Within PET-MAD-S 1.6 (machine-learned potential), hexagonal cupric selenide ((0001) plane strained biaxially by +2%) is found to have a strain energy of 8.765 meV/atom and an average in-plane stress (tensile positive) of 3.382 GPa.

Within GFN1-xTB (tight binding), the cobalt platinum nickel silicide CoPtNi2Si4 (Pm) (+2% biaxial strain parallel to (010), zero out-of-plane strain) (remark: doubtful: it relaxed to a cell whose proportions differ from the given one's by over 8%) is found to have a strain energy of 9.411 meV/atom and an average in-plane stress (tensile positive) of 5.031 GPa.

Within DFT (PBE), Ge2Si3 (R-3m) (+4.5% biaxial strain parallel to (11-20), zero out-of-plane strain) is found to have a strain energy of 47.33 meV/atom and an average in-plane stress (tensile positive) of 7.059 GPa.

Within PET-OMat-S (machine-learned potential), the manganese platinum nickel nitride Mn6PtNiN2 (P4/mmm) ((001) plane strained biaxially by -2.4%) is found to have a strain energy of 8.909 meV/atom and an average in-plane stress (tensile positive) of -5.015 GPa.

Within GFN1-xTB (tight binding), GaAl2PAs2 (P3m1) (-0.75% [0001] uniaxial strain) is found to have a strain energy of 0.418 meV/atom and a uniaxial stress (tension positive) of -0.805 GPa.

Within PET-OMat-S (machine-learned potential), the scandium barium bismuth oxide ScBa2BiO6 (P4/mmm) ((001) plane strained biaxially by +1.5%) is found to have a strain energy of 5.475 meV/atom and an average in-plane stress (tensile positive) of 3.656 GPa.

SiGe (P3m1) ((10-10) plane strained biaxially by +2%) was studied in rVV10, where its strain energy equals 8.890 meV/atom and its average in-plane stress (tensile positive) equals 3.082 GPa.

the lanthanum nickel oxide La2NiO4 (Fmmm) (+2.25% [001]/[110] shear strain) was studied in MACE-MPA-0 (machine-learned potential) (remark: doubtful: the cells may differ in a second way, such as a distortion that only some of them made, so their differences needn't come from the stated change), where its strain energy equals -4.019 meV/atom.